Calculated properties

an isolated pair of neutral Sr and La atoms, lowest electronic state found by scalar-relativistic r2SCAN -> highest occupied molecular orbital energy at a separation of 0.8 Å -2.65 eV, highest occupied molecular orbital energy at a separation of 0.9 Å -3.00 eV, highest occupied molecular orbital energy at a separation of 1 Å -3.23 eV, highest occupied molecular orbital energy at a separation of 1.1 Å -3.56 eV, highest occupied molecular orbital energy at a separation of 1.2 Å -3.20 eV, highest occupied molecular orbital energy at a separation of 1.3 Å -3.77 eV
an isolated pair of neutral In and Re atoms, lowest electronic state found by scalar-relativistic r2SCAN -> highest occupied molecular orbital energy at a separation of 0.4 Å -4.40 eV, highest occupied molecular orbital energy at a separation of 0.45 Å -4.86 eV, highest occupied molecular orbital energy at a separation of 0.5 Å -5.30 eV, highest occupied molecular orbital energy at a separation of 0.6 Å -5.94 eV, highest occupied molecular orbital energy at a separation of 0.7 Å -5.50 eV, highest occupied molecular orbital energy at a separation of 0.8 Å -5.16 eV
pair of neutral Zr and Tl atoms in vacuum, lowest-lying electronic state obtained by scalar-relativistic r2SCAN -> highest occupied molecular orbital energy at a separation of 0.8 Å -3.69 eV, highest occupied molecular orbital energy at a separation of 0.9 Å -3.64 eV, highest occupied molecular orbital energy at a separation of 1 Å -3.60 eV, highest occupied molecular orbital energy at a separation of 1.1 Å -3.54 eV, highest occupied molecular orbital energy at a separation of 1.2 Å -3.48 eV, highest occupied molecular orbital energy at a separation of 1.3 Å -3.91 eV
an isolated pair of neutral Zr and Sn atoms, lowest electronic state found by scalar-relativistic r2SCAN -> highest occupied molecular orbital energy at a separation of 1.3 Å -3.97 eV, highest occupied molecular orbital energy at a separation of 1.4 Å -3.46 eV, highest occupied molecular orbital energy at a separation of 1.5 Å -4.07 eV, highest occupied molecular orbital energy at a separation of 1.6 Å -4.04 eV, highest occupied molecular orbital energy at a separation of 1.8 Å -3.88 eV, highest occupied molecular orbital energy at a separation of 2 Å -4.10 eV
pair of neutral Ge and I atoms in vacuum, lowest-lying electronic state obtained by scalar-relativistic r2SCAN -> highest occupied molecular orbital energy at a separation of 0.3 Å -2.45 eV, highest occupied molecular orbital energy at a separation of 0.35 Å -1.64 eV, highest occupied molecular orbital energy at a separation of 0.4 Å -1.03 eV, highest occupied molecular orbital energy at a separation of 0.45 Å -2.95 eV, highest occupied molecular orbital energy at a separation of 0.5 Å -3.85 eV, highest occupied molecular orbital energy at a separation of 0.6 Å -3.08 eV
pair of neutral Mn and Ta atoms in vacuum, lowest-lying electronic state obtained by scalar-relativistic r2SCAN -> highest occupied molecular orbital energy at a separation of 0.3 Å -5.51 eV, highest occupied molecular orbital energy at a separation of 0.35 Å -5.52 eV, highest occupied molecular orbital energy at a separation of 0.4 Å -5.10 eV, highest occupied molecular orbital energy at a separation of 0.45 Å -3.67 eV, highest occupied molecular orbital energy at a separation of 0.5 Å -3.52 eV, highest occupied molecular orbital energy at a separation of 0.6 Å -3.16 eV
pair of neutral Kr and Re atoms in vacuum, lowest-lying electronic state obtained by scalar-relativistic r2SCAN -> highest occupied molecular orbital energy at a separation of 2.4 Å -4.21 eV, highest occupied molecular orbital energy at a separation of 2.6 Å -4.23 eV, highest occupied molecular orbital energy at a separation of 2.8 Å -4.33 eV, highest occupied molecular orbital energy at a separation of 3 Å -4.45 eV, highest occupied molecular orbital energy at a separation of 3.25 Å -4.59 eV, highest occupied molecular orbital energy at a separation of 3.5 Å -4.71 eV
pair of neutral La and Hf atoms in vacuum, lowest-lying electronic state obtained by scalar-relativistic r2SCAN -> highest occupied molecular orbital energy at a separation of 0.4 Å -2.82 eV, highest occupied molecular orbital energy at a separation of 0.45 Å -4.71 eV, highest occupied molecular orbital energy at a separation of 0.5 Å -4.02 eV, highest occupied molecular orbital energy at a separation of 0.6 Å -3.74 eV, highest occupied molecular orbital energy at a separation of 0.7 Å -2.74 eV, highest occupied molecular orbital energy at a separation of 0.8 Å -3.52 eV
pair of neutral Be and Os atoms in vacuum, lowest-lying electronic state obtained by scalar-relativistic r2SCAN -> highest occupied molecular orbital energy at a separation of 0.15 Å -6.47 eV, highest occupied molecular orbital energy at a separation of 0.2 Å -6.54 eV, highest occupied molecular orbital energy at a separation of 0.25 Å -6.71 eV, highest occupied molecular orbital energy at a separation of 0.3 Å -6.95 eV, highest occupied molecular orbital energy at a separation of 0.35 Å -6.54 eV, highest occupied molecular orbital energy at a separation of 0.4 Å -5.81 eV
pair of neutral Mg and In atoms in vacuum, lowest-lying electronic state obtained by scalar-relativistic r2SCAN -> highest occupied molecular orbital energy at a separation of 0.2 Å -2.34 eV, highest occupied molecular orbital energy at a separation of 0.25 Å -3.05 eV, highest occupied molecular orbital energy at a separation of 0.3 Å -4.45 eV, highest occupied molecular orbital energy at a separation of 0.35 Å -6.85 eV, highest occupied molecular orbital energy at a separation of 0.4 Å -6.89 eV, highest occupied molecular orbital energy at a separation of 0.45 Å -6.36 eV
pair of neutral Rb and Ba atoms in vacuum, lowest-lying electronic state obtained by scalar-relativistic r2SCAN -> highest occupied molecular orbital energy at a separation of 0.35 Å -3.57 eV, highest occupied molecular orbital energy at a separation of 0.4 Å -3.93 eV, highest occupied molecular orbital energy at a separation of 0.45 Å -3.44 eV, highest occupied molecular orbital energy at a separation of 0.5 Å -3.96 eV, highest occupied molecular orbital energy at a separation of 0.6 Å -4.21 eV, highest occupied molecular orbital energy at a separation of 0.7 Å -2.79 eV
an isolated pair of neutral N and Co atoms, lowest electronic state found by scalar-relativistic r2SCAN -> highest occupied molecular orbital energy at a separation of 0.9 Å -3.74 eV, highest occupied molecular orbital energy at a separation of 1 Å -3.90 eV, highest occupied molecular orbital energy at a separation of 1.1 Å -4.14 eV, highest occupied molecular orbital energy at a separation of 1.2 Å -4.41 eV, highest occupied molecular orbital energy at a separation of 1.3 Å -4.68 eV, highest occupied molecular orbital energy at a separation of 1.4 Å -5.49 eV
an isolated pair of neutral Ni and Ba atoms, lowest electronic state found by scalar-relativistic r2SCAN -> highest occupied molecular orbital energy at a separation of 0.3 Å -4.05 eV, highest occupied molecular orbital energy at a separation of 0.35 Å -5.84 eV, highest occupied molecular orbital energy at a separation of 0.4 Å -1.72 eV, highest occupied molecular orbital energy at a separation of 0.45 Å -2.69 eV, highest occupied molecular orbital energy at a separation of 0.5 Å -3.63 eV, highest occupied molecular orbital energy at a separation of 0.6 Å -2.87 eV
an isolated pair of neutral Sc and Mo atoms, lowest electronic state found by scalar-relativistic r2SCAN -> highest occupied molecular orbital energy at a separation of 0.6 Å -3.71 eV, highest occupied molecular orbital energy at a separation of 0.7 Å -3.58 eV, highest occupied molecular orbital energy at a separation of 0.8 Å -3.60 eV, highest occupied molecular orbital energy at a separation of 0.9 Å -4.56 eV, highest occupied molecular orbital energy at a separation of 1 Å -5.15 eV, highest occupied molecular orbital energy at a separation of 1.1 Å -4.89 eV
an isolated pair of neutral Sb and Hf atoms, lowest electronic state found by scalar-relativistic r2SCAN -> highest occupied molecular orbital energy at a separation of 0.4 Å -4.42 eV, highest occupied molecular orbital energy at a separation of 0.45 Å -4.74 eV, highest occupied molecular orbital energy at a separation of 0.5 Å -4.67 eV, highest occupied molecular orbital energy at a separation of 0.6 Å -4.78 eV, highest occupied molecular orbital energy at a separation of 0.7 Å -4.67 eV, highest occupied molecular orbital energy at a separation of 0.8 Å -4.62 eV
pair of neutral He and Ba atoms in vacuum, lowest-lying electronic state obtained by scalar-relativistic r2SCAN -> highest occupied molecular orbital energy at a separation of 1.4 Å -3.18 eV, highest occupied molecular orbital energy at a separation of 1.5 Å -3.13 eV, highest occupied molecular orbital energy at a separation of 1.6 Å -3.08 eV, highest occupied molecular orbital energy at a separation of 1.8 Å -3.02 eV, highest occupied molecular orbital energy at a separation of 2 Å -2.99 eV, highest occupied molecular orbital energy at a separation of 2.2 Å -2.99 eV
an isolated pair of neutral La and Pt atoms, lowest electronic state found by scalar-relativistic r2SCAN -> highest occupied molecular orbital energy at a separation of 0.9 Å -2.58 eV, highest occupied molecular orbital energy at a separation of 1 Å -1.97 eV, highest occupied molecular orbital energy at a separation of 1.1 Å -2.20 eV, highest occupied molecular orbital energy at a separation of 1.2 Å -2.40 eV, highest occupied molecular orbital energy at a separation of 1.3 Å -2.49 eV, highest occupied molecular orbital energy at a separation of 1.4 Å -2.48 eV
pair of neutral Br and Tl atoms in vacuum, lowest-lying electronic state obtained by scalar-relativistic r2SCAN -> highest occupied molecular orbital energy at a separation of 0.8 Å -2.55 eV, highest occupied molecular orbital energy at a separation of 0.9 Å -2.86 eV, highest occupied molecular orbital energy at a separation of 1 Å -3.15 eV, highest occupied molecular orbital energy at a separation of 1.1 Å -3.43 eV, highest occupied molecular orbital energy at a separation of 1.2 Å -3.66 eV, highest occupied molecular orbital energy at a separation of 1.3 Å -3.87 eV
an isolated pair of neutral Ne and Ba atoms, lowest electronic state found by scalar-relativistic r2SCAN -> highest occupied molecular orbital energy at a separation of 2 Å -3.03 eV, highest occupied molecular orbital energy at a separation of 2.2 Å -3.03 eV, highest occupied molecular orbital energy at a separation of 2.4 Å -3.05 eV, highest occupied molecular orbital energy at a separation of 2.6 Å -3.07 eV, highest occupied molecular orbital energy at a separation of 2.8 Å -3.10 eV, highest occupied molecular orbital energy at a separation of 3 Å -3.13 eV
pair of neutral N and Ar atoms in vacuum, lowest-lying electronic state obtained by scalar-relativistic r2SCAN -> highest occupied molecular orbital energy at a separation of 0.35 Å -3.80 eV, highest occupied molecular orbital energy at a separation of 0.4 Å -3.75 eV, highest occupied molecular orbital energy at a separation of 0.45 Å -3.84 eV, highest occupied molecular orbital energy at a separation of 0.5 Å -4.34 eV, highest occupied molecular orbital energy at a separation of 0.6 Å -4.88 eV, highest occupied molecular orbital energy at a separation of 0.7 Å -3.86 eV
pair of neutral Nb and Mo atoms in vacuum, lowest-lying electronic state obtained by scalar-relativistic r2SCAN -> highest occupied molecular orbital energy at a separation of 0.3 Å -2.84 eV, highest occupied molecular orbital energy at a separation of 0.35 Å -3.07 eV, highest occupied molecular orbital energy at a separation of 0.4 Å -2.19 eV, highest occupied molecular orbital energy at a separation of 0.45 Å -2.56 eV, highest occupied molecular orbital energy at a separation of 0.5 Å -2.87 eV, highest occupied molecular orbital energy at a separation of 0.6 Å -2.43 eV
pair of neutral Xe and Ir atoms in vacuum, lowest-lying electronic state obtained by scalar-relativistic r2SCAN -> highest occupied molecular orbital energy at a separation of 2.6 Å -5.12 eV, highest occupied molecular orbital energy at a separation of 2.8 Å -5.04 eV
pair of neutral K and Kr atoms in vacuum, lowest-lying electronic state obtained by scalar-relativistic r2SCAN -> highest occupied molecular orbital energy at a separation of 0.25 Å -3.36 eV, highest occupied molecular orbital energy at a separation of 0.3 Å -3.09 eV, highest occupied molecular orbital energy at a separation of 0.35 Å -2.89 eV, highest occupied molecular orbital energy at a separation of 0.4 Å -2.88 eV, highest occupied molecular orbital energy at a separation of 0.45 Å -4.97 eV, highest occupied molecular orbital energy at a separation of 0.5 Å -4.43 eV
an isolated pair of neutral Sn and Au atoms, lowest electronic state found by scalar-relativistic r2SCAN -> highest occupied molecular orbital energy at a separation of 1.5 Å -4.56 eV, highest occupied molecular orbital energy at a separation of 1.6 Å -4.38 eV, highest occupied molecular orbital energy at a separation of 1.8 Å -4.20 eV, highest occupied molecular orbital energy at a separation of 2 Å -4.16 eV, highest occupied molecular orbital energy at a separation of 2.2 Å -4.19 eV, highest occupied molecular orbital energy at a separation of 2.4 Å -4.27 eV
pair of neutral P and Ba atoms in vacuum, lowest-lying electronic state obtained by scalar-relativistic r2SCAN -> highest occupied molecular orbital energy at a separation of 2 Å -3.29 eV, highest occupied molecular orbital energy at a separation of 2.2 Å -3.78 eV, highest occupied molecular orbital energy at a separation of 2.4 Å -3.46 eV
pair of neutral Na and Re atoms in vacuum, lowest-lying electronic state obtained by scalar-relativistic r2SCAN -> highest occupied molecular orbital energy at a separation of 2 Å -3.15 eV, highest occupied molecular orbital energy at a separation of 2.2 Å -2.87 eV, highest occupied molecular orbital energy at a separation of 2.4 Å -2.63 eV, highest occupied molecular orbital energy at a separation of 2.6 Å -2.45 eV
pair of neutral Y and Lu atoms in vacuum, lowest-lying electronic state obtained by scalar-relativistic r2SCAN -> highest occupied molecular orbital energy at a separation of 0.35 Å -3.63 eV, highest occupied molecular orbital energy at a separation of 0.4 Å -4.23 eV, highest occupied molecular orbital energy at a separation of 0.45 Å -4.43 eV, highest occupied molecular orbital energy at a separation of 0.5 Å -4.76 eV, highest occupied molecular orbital energy at a separation of 0.6 Å -4.69 eV, highest occupied molecular orbital energy at a separation of 0.7 Å -4.75 eV
pair of neutral S and Br atoms in vacuum, lowest-lying electronic state obtained by scalar-relativistic r2SCAN -> highest occupied molecular orbital energy at a separation of 0.5 Å -2.72 eV, highest occupied molecular orbital energy at a separation of 0.6 Å -3.96 eV, highest occupied molecular orbital energy at a separation of 0.7 Å -3.80 eV, highest occupied molecular orbital energy at a separation of 0.8 Å -2.90 eV, highest occupied molecular orbital energy at a separation of 0.9 Å -2.96 eV, highest occupied molecular orbital energy at a separation of 1 Å -3.04 eV
pair of neutral V and Fe atoms in vacuum, lowest-lying electronic state obtained by scalar-relativistic r2SCAN -> highest occupied molecular orbital energy at a separation of 0.5 Å -4.09 eV, highest occupied molecular orbital energy at a separation of 0.6 Å -3.01 eV, highest occupied molecular orbital energy at a separation of 0.7 Å -2.96 eV, highest occupied molecular orbital energy at a separation of 0.8 Å -3.09 eV, highest occupied molecular orbital energy at a separation of 0.9 Å -3.24 eV, highest occupied molecular orbital energy at a separation of 1 Å -3.31 eV
an isolated pair of neutral H and Te atoms, lowest electronic state found by scalar-relativistic r2SCAN -> highest occupied molecular orbital energy at a separation of 0.6 Å -6.40 eV, highest occupied molecular orbital energy at a separation of 0.7 Å -6.20 eV, highest occupied molecular orbital energy at a separation of 0.8 Å -6.03 eV, highest occupied molecular orbital energy at a separation of 0.9 Å -5.90 eV, highest occupied molecular orbital energy at a separation of 1 Å -5.81 eV, highest occupied molecular orbital energy at a separation of 1.1 Å -5.75 eV
an isolated pair of neutral He and Cl atoms, lowest electronic state found by scalar-relativistic r2SCAN -> highest occupied molecular orbital energy at a separation of 0.25 Å -2.00 eV, highest occupied molecular orbital energy at a separation of 0.3 Å -2.64 eV, highest occupied molecular orbital energy at a separation of 0.35 Å -3.29 eV, highest occupied molecular orbital energy at a separation of 0.4 Å -3.53 eV, highest occupied molecular orbital energy at a separation of 0.45 Å -3.53 eV, highest occupied molecular orbital energy at a separation of 0.5 Å -3.45 eV
an isolated pair of neutral Si and Sr atoms, lowest electronic state found by scalar-relativistic r2SCAN -> highest occupied molecular orbital energy at a separation of 1.1 Å -3.60 eV, highest occupied molecular orbital energy at a separation of 1.2 Å -3.62 eV, highest occupied molecular orbital energy at a separation of 1.3 Å -3.65 eV, highest occupied molecular orbital energy at a separation of 1.4 Å -3.64 eV, highest occupied molecular orbital energy at a separation of 1.5 Å -3.58 eV, highest occupied molecular orbital energy at a separation of 1.6 Å -3.49 eV